First-principles data

hexagonal Zr6AlSb2 [P-62m] by r²SCAN → hyperbolic bandwidth 0.00 eV, mean ε2 over 800–2500 nm (interband only, no Drude term) 34
SrAg5Al2 [Immm] by r²SCAN → hyperbolic bandwidth 0.00 eV, mean ε2 over 800–2500 nm (interband only, no Drude term) 38
orthorhombic In3Sn2Bi2 [Immm] by r2SCAN+rVV10 → hyperbolic bandwidth 0.00 eV, mean ε2 over 800–2500 nm (interband only, no Drude term) 63
orthorhombic BaSn5 [Immm] by r²SCAN → hyperbolic bandwidth 0.00 eV, mean ε2 over 800–2500 nm (interband only, no Drude term) 49
Ca3Pd4Al2 [C2/m] by r²SCAN → hyperbolic bandwidth 0.00 eV, mean ε2 over 800–2500 nm (interband only, no Drude term) 31
orthorhombic Ca2Ir2Sn [Immm] by r²SCAN → hyperbolic bandwidth 0.00 eV, mean ε2 over 800–2500 nm (interband only, no Drude term) 14
monoclinic Ba2Mg2Zn3 [C2/m] by r²SCAN → hyperbolic bandwidth 0.00 eV, mean ε2 over 800–2500 nm (interband only, no Drude term) 47
In [Fddd] by r²SCAN → hyperbolic bandwidth 0.00 eV, mean ε2 over 800–2500 nm (interband only, no Drude term) 51
tetragonal TiFe6Al [P4/mmm] by r²SCAN → hyperbolic bandwidth 0.00 eV, mean ε2 over 800–2500 nm (interband only, no Drude term) 47
tetragonal ZrIn5 [P4/mmm] by r²SCAN → hyperbolic bandwidth 0.00 eV, mean ε2 over 800–2500 nm (interband only, no Drude term) 73
orthorhombic Pd3In2Ga2 [Immm] by r²SCAN → hyperbolic bandwidth 0.00 eV, mean ε2 over 800–2500 nm (interband only, no Drude term) 23
tetragonal Y2Pd4GaGe3 [P-4m2] by r²SCAN → hyperbolic bandwidth 0.00 eV, mean ε2 over 800–2500 nm (interband only, no Drude term) 31
Nb6WRh [I4/mmm] by r²SCAN → hyperbolic bandwidth 0.00 eV, mean ε2 over 800–2500 nm (interband only, no Drude term) 65
orthorhombic SrCa3Pt [Cmmm] by r²SCAN → hyperbolic bandwidth 0.00 eV, mean ε2 over 800–2500 nm (interband only, no Drude term) 33
rhombohedral Y3AgZn8 [R3m] by r²SCAN → hyperbolic bandwidth 0.00 eV, mean ε2 over 800–2500 nm (interband only, no Drude term) 54
monoclinic Sr3Ca2Pt2 [C2/m] by r²SCAN → hyperbolic bandwidth 0.00 eV, mean ε2 over 800–2500 nm (interband only, no Drude term) 33
YPd3Zn2 [P63/mmc] by r²SCAN → hyperbolic bandwidth 0.00 eV, mean ε2 over 800–2500 nm (interband only, no Drude term) 40
Au3ZnGa2 [Pmmn] by r²SCAN → hyperbolic bandwidth 0.00 eV, mean ε2 over 800–2500 nm (interband only, no Drude term) 49
monoclinic AgGa9Al2 [C2/m] by r²SCAN → hyperbolic bandwidth 0.00 eV, mean ε2 over 800–2500 nm (interband only, no Drude term) 64
orthorhombic Ca3Pd2Au2Ge4 [Immm] by r²SCAN → hyperbolic bandwidth 0.22 eV, mean ε2 over 800–2500 nm (interband only, no Drude term) 30
Mg3IrPt2In3 [P-62m] by r²SCAN → hyperbolic bandwidth 0.00 eV, mean ε2 over 800–2500 nm (interband only, no Drude term) 38
Au3Bi2Sb [Cmcm] by r2SCAN+rVV10 → hyperbolic bandwidth 0.00 eV, mean ε2 over 800–2500 nm (interband only, no Drude term) 33
rhombohedral LiSn3I8 [R-3m] by r2SCAN+rVV10 → hyperbolic bandwidth 0.00 eV, mean ε2 over 800–2500 nm (interband only, no Drude term) 0.62
tetragonal PuSe2 (plutonium diselenide) [P4/nmm] by r²SCAN → hyperbolic bandwidth 0.90 eV, mean ε2 over 800–2500 nm (interband only, no Drude term) 11